Simulation summary

| Formula | Functional | Remark | Energy of reaction with all species adsorbed separately [eV] |
|---|---|---|---|
| MoOBr2(a) → MoBr2(a) + O(a) on the Mo(110) facet | rev-vdW-DF2 | this method puts whole depositions too far uphill | -0.72 |
| the reaction CCHCHCHC* → CHCHC* + CHC* on Ru(10-11) | rev-vdW-DF2 | not checked against measurements | 0.07 |